Computed values

compound, symmetry, case, method, remark, result
AlN, -, "Be_{Al}-V_{Al} pair, charge -1, spin 3/2, about Cs symmetry, nucleus: Al with 4 N at 1.87 to 1.91 Å, 3.67 Å from the atom with the most spin, mean of 2 alike", PBEsol on HSE06 geometries, a state with opposed spins is lower; the ground state is unsure, ²⁷Al quadrupolar coupling constant 4.48 MHz; net spin within the atom's Voronoi cell 0.003 electrons
corundum (Al₂O₃), -, "Y_{Al}-V_{O} pair, charge -1, spin 1/2, about C1 symmetry, nucleus: Al with 5 O at 1.82 to 2.05 Å, 2.7 Å from the atom with the most spin", DD-PBE0 on HSE06 geometries, -, ²⁷Al quadrupolar coupling constant -10.7 MHz; net spin within the atom's Voronoi cell 0.225 electrons
ZrSiO₄, "I4₁/amd, tetragonal", "Al_{Si}-Y_{Zr} pair, charge -1, spin 1/2, about Cs symmetry, nucleus: Al with 4 O at 1.70 to 1.80 Å, part of the defect, 1.8 Å from the atom with the most spin", r2SCAN on HSE06 geometries, "the sign means little, as η is near 1", ²⁷Al quadrupolar coupling constant -12.4 MHz